DFT results

| Compound | Space group | Case | Functional | Calculated band gap [eV] |
|---|---|---|---|---|
| SrIrSi2Ge | Fmm2, No. 42 | - | DFT (LDA) | 0.0 |
| Zr2MoGe6 (001) surface | C222, No. 21 | d_slab = 20.6 Å | HSEsol | 0.0 |